First-principles data

Crystal  System  Method  Remark  N 1s binding energy (referenced to the vacuum level of the adsorbate-free surface, calibrated to one measured line) [eV]
amorphous HfO₂ with 6.7 OH groups/nm²  N atom (bonded to 2 H and C, and to Hf of the surface) of intact adsorbed tBuNH2, coverage 0.84 per nm²  HSE06 ΔSCF on r2SCAN+rVV10 geometries  its lab check passed, but had no case like this; one small patch, and a learned potential made the glass  404.26